Q: What does RPBE//rev-vdW-DF2 give for the reaction Ir(CH2CHCHCH2)(Cp)* + H* → Ir(CH2CHCHCH2)* + CpH* on Ir(211) precovered with 5.5 H per nm² (1.82 nm² cell) (remark: the barrier may be far too high, as the path may not begin at the reactant's lowest pose; the barrier may be too low, as DFT didn't follow the whole path; a lower path may have been missed; DFT didn't follow the whole path; the saddle is mainly another motion than the bond's breaking)?
A: The activation barrier from the separately adsorbed reactants is 2.23 eV.

Task: estimate the r2SCAN+rVV10 result for layered hexagonal (held flat) ZnO with Ca on 8.33% of the cation sites (clamped to the wurtzite phase's (0001) plane at +3% biaxial strain, one quasi-random Zn44Ca4O48 cell).
Answer: volume per cation site 22.75 Å³, c/a ratio 1.374 and mean in-plane stress (positive if tensile) -7.0 GPa

Q: What does DFT-PBEsol give for wurtzite AlN doped with 8.33% Y on the cation sites (film orientation (0001), biaxial strain -3%, one Al₄₄Y₄N₄₈ SQS, switching path: uniform, via layered hexagonal) (remark: not checked against measurements)?
A: The switching barrier is 602.9 meV per formula unit and the energy of the reversed state relative to the start, with the dopants left in place is 0.6 meV per formula unit.

Q: What does r2SCAN-D4/SMD//B3LYP-D4 give for the aqueous cleavage of the Ge-Ge bond of GeH(GeH3)2-GeH3 (a cluster model of germanium) by acid hydrolysis with H3O⁺ (3 further explicit waters, etchant at 1 mol/L, dissociative path) (remark: this method missed its lab check)?
A: The Gibbs energy of the reactant complex relative to the separated reactants (25 °C) is 32.3 kJ/mol, the Gibbs energy of the first transition state relative to the separated reactants (Ge-Ge breaks and H transfer, 25 °C) is 182.2 kJ/mol, the Gibbs energy of the intermediate relative to the separated reactants (with the bond broken and nothing in its place, 25 °C) is 141.8 kJ/mol and the Gibbs energy of the product complex relative to the separated reactants (25 °C) is 56.5 kJ/mol.

Q: What does r2SCAN+rVV10 give for the short-circuited Fe/PbTiO₃/Fe heterostructure (tetragonal P4mm film, all layers (001)-oriented) (17 cation planes, TiO₂-terminated, bcc Fe electrodes strained to the film, abrupt single-domain model, planes numbered from the interface P points away from) (remark: not checked against measurements)?
A: The out-of-plane polar cation-anion offset in cation plane 7 is 0.31 Å, the out-of-plane polar cation-anion offset in cation plane 8 is 0.42 Å, the out-of-plane polar cation-anion offset in cation plane 9 is 0.31 Å, the out-of-plane polar cation-anion offset in cation plane 10 is 0.41 Å, the out-of-plane polar cation-anion offset in cation plane 11 is 0.31 Å and the out-of-plane polar cation-anion offset in cation plane 12 is 0.40 Å.

Q: What does LAK ΔSCF on r2SCAN geometries give for an O atom (neighbours Ga at 1.85 Å (which has 4 O), Ga at 1.88 Å (4 O), Ga at 1.97 Å (5 O); 2.89 Å from the defect) at interstitial H (charge -1; as H on metal; nearest metals Ga at 1.7 Å, In at 1.9 Å, Ga at 3.0 Å, Ga at 3.3 Å and In at 3.3 Å) in amorphous In-Ga oxide (In:Ga = 1:2) (remark: not checked against measurements; a learned potential made the glass; usually not the lowest form at this charge; without the cell's charged background, about 0.2 eV higher per unit of positive charge)?
A: The core-level O 1s binding-energy shift (relative to its element's mean in the defect-free film) is 0.45 eV.

Q: What does DFT (LDA) give for a (001) superlattice of anatase TiO2 and SiO2 (2 and 1 cation planes in turn, stress-free, space group C2/c, the ideal anatase cell's axes a ≤ b, single domain at 0 K and fixed strain) (remark: the same calculation in r2SCAN+rVV10 missed its lab check)?
A: The lowest principal static permittivity is 12.5, the middle principal static permittivity is 17.7 and the highest principal static permittivity is 18.1.

Q: What does transition-state theory on RPBE with PBEsol's prefactor give for one adsorbed palladium atom at a step with a triangular microfacet (B type) on the (111) surface of rhodium (remark: the same calculation in r2SCAN+rVV10 missed its lab check on barriers)?
A: The rate per path of descending the step by a hop (25 °C) is 9900 s⁻¹, the rate per path of descending the step by a hop (100 °C) is 430000 s⁻¹, the rate per path of descending the step by a hop (250 °C) is 3.2e+07 s⁻¹ and the rate per path of descending the step by a hop (400 °C) is 3.6e+08 s⁻¹.

Q: What does harmonic transition-state theory on rev-vdW-DF2 give for the reaction Ru(CH2CHCH2)2(cod)* → Ru(CH2CHCH2)2* + cod* on Ru(0001) precovered with 7.5 O per nm² (1.59 nm² cell, cod: 1,5-cyclooctadiene) (remark: this method missed its lab check on clean surfaces' barriers; may be too fast, as any rise to the separated fragments isn't counted)?
A: The log10 of the forward rate constant in s⁻¹ (200 °C) is -4.8, the log10 of the forward rate constant in s⁻¹ (300 °C) is -1.6, the log10 of the forward rate constant in s⁻¹ (400 °C) is 0.6 and the log10 of the reaction probability per collision from the gas (300 °C, if the layer doesn't block it) is -6.3.

Task: estimate the CCSD(T)//ωB97X-D3(BJ) result for the gas-phase dissociation ZnEt2(AsH3) → ZnEt(AsH3) + C2H5 (remark: not checked against measurements).
Answer: bond dissociation energy at 0 K 2.97 eV

Task: estimate the RPBE//rev-vdW-DF2 result for the reaction Si2Cl6* → 2 SiCl3* on Si-terminated PtSi(011) (axes b < a < c) precovered with 5.7 Cl per nm² (1.58 nm² cell) (remark: the layer rearranges into a higher form than its reference, and a lower one may exist; a lower path, on which other bonds change too, may exist).
Answer: energy of the transition state relative to the gas-phase reactant 6.55 eV

Q: What does DD-r2SCAN give for a P-on-O substitution (P_O) in monoclinic Ga₂O₃ (O site with 3 Ga ligands, mean bond length 1.91 Å, net spin moment 1 μB when the charge is +2 and 0 μB when it is +1, metastable geometry at charge +1) (remark: one charge is never the lowest (negative U); such values missed their lab check)?
A: The relaxation energy (charge +2, from the geometry of charge +1) is 1.24 eV, the Huang Rhys factor (charge +2, from the geometry of charge +1) is 38, the effective phonon energy (charge +2, along the +2/+1 configuration coordinate) is 28 meV, the relaxation energy (charge +1, from the geometry of charge +2) is 1.27 eV, the Huang Rhys factor (charge +1, from the geometry of charge +2) is 36 and the effective phonon energy (charge +1, along the +2/+1 configuration coordinate) is 31 meV.